Computed values

r2SCAN+rVV10 with HSE06 band edges predicts that tetragonal CuInSe2(110) with a cubic BP(110) overlayer has a valence-band offset (BP minus CuInSe2) of -0.483 eV and a conduction-band offset (BP minus CuInSe2) of 0.725 eV.
r2SCAN+rVV10 with HSE06 band edges predicts that orthorhombic CdP2(100) with a rhombohedral BiAlO3(11-20) overlayer has a valence-band offset (BiAlO3 minus CdP2) of -2.45 eV and a conduction-band offset (BiAlO3 minus CdP2) of -0.885 eV.
r2SCAN+rVV10 with HSE06 band edges gives orthorhombic GeS(100) with a tetragonal CoF2(101) overlayer a valence-band offset (CoF2 minus GeS) of -2.48 eV and a conduction-band offset (CoF2 minus GeS) of 0.803 eV.
r2SCAN+rVV10 with HSE06 band edges gives cubic ZnSe(100) with a cubic AlSb(110) overlayer a valence-band offset (AlSb minus ZnSe) of 1.06 eV and a conduction-band offset (AlSb minus ZnSe) of 0.277 eV.